Q: What does r2SCAN+SOC give for the (100) surface of Pt5Cu4 (I4/mmm) (8.1 Å film)?
A: The N(E) within ~0.2 eV of E_F is 0.982 states/eV per atom.

Task: estimate the PET-OMAD-S (machine-learned potential) result for CaGePt (Imm2, orthorhombic).
Answer: polycrystalline shear modulus in the Voigt-Reuss-Hill approximation 41.33 GPa, Young's modulus (Voigt–Reuss–Hill average) 107.9 GPa, VRH Poisson's ratio 0.305, longitudinal wave speed c_L in a polycrystal 4.093 km/s, transverse wave speed c_T in a polycrystalline solid 2.168 km/s and Debye characteristic temperature from elastic data 268.6 K

Task: estimate the r²SCAN result for the (101) surface of VSn2 (I4/mcm) (4.1 Å film).
Answer: surface energy σ 0.80 J m⁻²

Q: What does HISS give for the (0001) facet of Cr2Mn (P-3m1, trigonal) (12.2 Å thick layer) (remark: doubtful)?
A: The N(E) within ~0.2 eV of E_F is 0.536 states/eV per atom.

Q: What does r²SCAN give for sulfur-site phosphorus (P_{S}) (site 1 of 2) in Al2Cu2S3Te (C2, monoclinic) (on 1 of 12 sublattice sites) (remark: doubtful)?
A: The net spin magnetisation per cell is 0.333 Bohr magnetons and the maximum site-projected spin moment is 0.068 Bohr magnetons.

Task: estimate the r²SCAN result for Mo5Ni4Ru6Ta (Fmm2, orthorhombic).
Answer: mean Ta–neighbor distance (12 nearest neighbors) 2.744 Å

Q: What does GGA-PBEsol give for a thin (101)-oriented layer of BaMg (thickness of about 12 Å, with substitution of the outermost Ba by Sr)?
A: The N(E) within ~0.2 eV of E_F is 0.909 states/eV per atom.

Q: What does GGA-PBEsol give for a neutral lead vacancy (V_{Pb}) in MgPb2S3 (Immm, orthorhombic) (30-atom cell, chemical potentials of the pure elements)?
A: The ΔE_f is 2.00 eV.

Q: What does r²SCAN give for a neutral Ga vacancy in MnRh2Ga4 (P4/mmm) (28-atom cell, from the pure elements)?
A: The ΔE_f is 1.57 eV.

Task: estimate the LDA result for a neutral selenium vacancy (V_{Se}) (3-fold site) in a sheet of Bi2SSe2 (calculated in a cell of 35 atoms) (remark: doubtful).
Answer: valence band maximum below the vacuum level 5.95 eV

Task: estimate the PET-MAD-S 1.6 (machine-learned potential) result for Ag3Ga2Sr (C2/m, monoclinic).
Answer: ΔH_f -0.26 eV per atom

Task: estimate the LDA result for Sn5S8Se2 (C2/m) (remark: doubtful: the k-points may have missed a band edge, or a crossing of bands).
Answer: effective mass of electrons 0.38 m₀

Q: What does MACE-MPA-0 (machine-learned potential) give for gallium-site titanium (Ti_{Ga}) in Ga2Te3 (gallium(III) telluride) (I41md, tetragonal) (on 1 of 12 sublattice sites)?
A: The substitution energy E_sub is -0.18 eV.

Q: What does BEEF-vdW give for zinc-site copper (Cu_{Zn}) (6-fold site) in Zn2TiO4 (zinc orthotitanate) (P4322, tetragonal) (on 1 of 8 sublattice sites) (remark: doubtful: it includes the strain energy of another functional's geometry)?
A: The substitution energy E_sub is 2.00 eV.

Q: What does GGA-PBEsol give for the (10-10) surface of Ti3IrCo2 (P-3m1) (7.3 Å film)?
A: The N(E) within ~0.2 eV of E_F is 0.806 states/eV per atom and the spin polarization ratio near the Fermi energy is 2.72 %.

Task: estimate the GGA-PBEsol result for niobium-site yttrium (Y_{Nb}) in zeta-niobium pentoxide (doped with 25% yttrium).
Answer: net spin magnetisation per cell 2 Bohr magnetons and maximum site-projected spin moment 0.813 Bohr magnetons